Within r²SCAN+rVV10, Lu-doped wurtzite AlN with Lu on 4.17% of cation sites (stress-free, one quasi-random Al46Lu2N48 cell) is found to have a longitudinal wave velocity along the c axis at constant electric displacement of 10.23 km s⁻¹. Within DFT (r2SCAN), missing oxygen atom in amorphous In-Ga-Zn oxide with In, Ga and Zn in the atomic ratio 3:1:2 (168-atom sample no. 3, Fermi level at the conduction band minimum, against ½O2) (remark: a learned potential made the glass; not checked against measurements) is found to have a defect formation energy at the lowest-energy site, q = +2 of 1.66 eV and a defect formation energy at the lowest-energy site, q = 0 of 2.67 eV. An O atom (bonded to 2 In and 1 Zn; 3.90 Å from the defect) at an O vacancy (charge 0; the missing O was bonded to 2 In and 1 Ga; nearest metals In at 1.7 Å, Ga at 1.7 Å, In at 1.8 Å, Zn at 3.4 Å and In at 3.8 Å) in amorphous InGaZnO4 of low density (4.75 g/cm³) was studied in DFT (r2SCAN) (remark: such values missed their lab check; a learned potential made the glass; the sign means little, as η is near 1), where its C_Q (e²qQ/h) of ¹⁷O equals -3.33 MHz and its electric-field-gradient (EFG) asymmetry η equals 0.92. tetragonal NiSrSi₃ (No. 107) (r2SCAN structure) was studied in hybrid DFT (HSE06), where its specific Sharvin conductance, (001) plane equals 0.341 ×10¹⁵ S/m², its specific Sharvin conductance, (100) plane equals 0.527 ×10¹⁵ S/m², its specific Sharvin conductance, (110) plane equals 0.544 ×10¹⁵ S/m², its specific Sharvin conductance, (101) plane equals 0.513 ×10¹⁵ S/m² and its specific Sharvin conductance, (111) plane equals 0.535 ×10¹⁵ S/m². Within DFT (LDA), Gd-doped wurtzite AlN with Gd on 8.33% of cation sites ((0001) film at +1% biaxial strain, one quasi-random Al44Gd4N48 cell) (remark: the same calculation in r2SCAN+rVV10 missed its lab check) is found to have a high-frequency dielectric constant perpendicular to the c axis of 4.85 and an optical dielectric constant along the c-axis of 5.02. An O atom (bonded to 2 In and 2 Zn at 1.96 to 2.27 Å) in amorphous 1:3:6 indium-gallium-zinc oxide (defect-free, quenched sample 3) was studied in DFT (r2SCAN) (remark: such values missed their lab check; a learned potential made the glass; the sign means little, as η is near 1), where its C_Q (e²qQ/h) of ¹⁷O equals 2.25 MHz and its electric-field-gradient (EFG) asymmetry η equals 0.96. Within LAK + Boltzmann transport with a constant relaxation time, orthorhombic PbPdCa (No. 62) (r2SCAN structure, axes b < a < c) (remark: the same calculation in r2SCAN missed its lab check on Hall coefficients for a constant mean free path) is found to have an ordinary RH at 295 K (H ∥ a, low-field limit, negative if electron-like) of 0.429 ×10⁻¹⁰ m³/C, an ordinary RH (B ∥ b, B → 0, 295 K) of -3.99 ×10⁻¹⁰ m³/C, an ordinary part of the weak-field Hall coefficient at 295 K for H//c (RH < 0 if electron-like) of -4.25 ×10⁻¹⁰ m³/C and a direction-averaged ordinary low-field Hall coefficient RH at 295 K (negative for electrons) of -2.60 ×10⁻¹⁰ m³/C. A C atom (in C2H7NSi; bonded to 3 H and N; one of 2 alike) of the adsorbed product of the step N-H* + N-SiH(NMe2)2* → (N)2SiH(NMe2)* + HNMe2 (earlier: SiH(NMe2)3 binds at N-H and loses NMe2 as HNMe2) on β-Si₃N₄(0001) surface with 6.0 NH₂ and 6.0 NH groups per nm² (coverage 0.67 per nm²) was studied in r²SCAN+rVV10 (remark: the product may have lower forms), where its minimum bond distance r_min(C–H) equals 1.09 Å, its C-H bond length (max) equals 1.10 Å, its length of the C–N bond equals 1.45 Å and its height along the surface normal, measured from the adsorbate-free slab's topmost heavy atom equals 2.6 Å. Within PBEsol on rescaled r²SCAN geometries, an unsupported (110) film with a thickness of 1.14 nm, made of cubic NiSi₂ (No. 225) (6 atomic layers, 300 K, current along [001]) (remark: not checked against measurements) is found to have a Sharvin conductance per unit width with EF shifted by -0.2 eV of 7.24 G₀/nm, a Sharvin conductance per unit width with EF shifted by -0.1 eV of 7.69 G₀/nm, a Sharvin conductance per unit width with EF shifted by +0.1 eV of 7.80 G₀/nm and a Sharvin conductance per unit width with EF shifted by +0.2 eV of 8.20 G₀/nm. the surface reaction N(CH₃)₂* + O* ⟶ CH₃NCH₂* + OH* on the Ru(0001) slab was studied in rev-vdW-DF2 (remark: not checked against measurements), where its ΔrE for separately adsorbed species equals 0.36 eV. An S atom (bonded to 2 Ni and 2 Al of the surface) of reacted SF4 (split into S (on Al and Ni), 2 × F (on Al and Ni) and 2 × F (on Al)) on NiAl(110) (clean surface) (coverage 1.08 per nm²) was studied in r²SCAN ΔSCF on r²SCAN+rVV10 geometries (remark: its lab check passed, but had no case like this; other products may be lower), where its binding energy of the S 2p3/2 photoemission line (zero at the Fermi level, calibrated using one measured line) equals 161.35 eV. Within scalar-relativistic ωB97M-V, a free pair of neutral krypton and molybdenum atoms (lowest electronic state found, relative to the separate atoms) (remark: not checked against measurements) is found to have an interaction energy at a separation of 3.5 Å of 0.063 eV. Within transition-state theory with Eckart tunneling on PW6B95-D3(BJ)//ωB97X-D3(BJ) (ωB97X-V for some structures), the gas-phase reaction MoO2Br2 + Si(NH2)4 → MoO(OSi(NH2)3)(NH2)Br2 (second reactant: a molecular model of an amino group; surface modeled: silicon nitride) (remark: not checked against measurements; another of the model's groups binds in the highest saddle, which may lie too low; overstated, as the saddle lies below the reactants) is found to have a log10(k∞/cm³ molecule⁻¹ s⁻¹) at 100 °C of -14.0, a log10(k∞/cm³ molecule⁻¹ s⁻¹) at 200 °C of -14.5, a log10(k∞/cm³ molecule⁻¹ s⁻¹) at 300 °C of -14.8 and a log10(k∞/cm³ molecule⁻¹ s⁻¹) at 400 °C of -15.0. Within DFT (r2SCAN), a defect pair of hydrogen at an interstitial site and gallium on the indium site in bixbyite In₂O₃ (No. 206) (charge +1, on the In site with 6 O at 2.13 to 2.23 Å) is found to have a Bader charge on a single O atom at 1.0 Å from the defect centre of -1.32 e, a Bader charge on a single O atom at 2.2 Å from the defect centre of -1.29 e, a Bader charge on a single In atom at 2.3 Å from the defect centre of 1.94 e, a Bader charge on a single O atom at 2.3 Å from the defect centre of -1.29 e, a Bader charge on a single O atom at 2.4 Å from the defect centre of -1.29 e and a mean QTAIM charge q(In) of 2 atoms 2.4 Å from the centre of the defect of 1.94 e. One Ne atom in a-TiO₂ (at one cell's lowest site, centred 2.43 Å from the nearest atom of the undisturbed glass, closest contact Ne to O 2.56 Å) was studied in r²SCAN on r²SCAN+rVV10 geometries (remark: not checked against measurements; a learned potential made the glass), where its gas insertion energy E_ins (w.r.t. the free gas, negative for binding) equals 0.27 eV. the aqueous reaction H2O + H6O10Si6 (SMILES O[Si]12O[SiH]3O[SiH]4O[SiH](O3)O[SiH](O[SiH](O4)O1)O2) → H8O11Si6 (SMILES O[SiH]1O[SiH]2O[SiH](O1)O[SiH]1O[SiH](O2)O[Si](O)(O)O1) (undissociated molecules at 1 mol/L in pure water, no explicit solvent) was studied in ωB97M-V/C-PCM//B3LYP-D4 (remark: checked against only a few measurements), where its G(products) − G(reactants) at 25 °C equals 13.8 kJ mol⁻¹.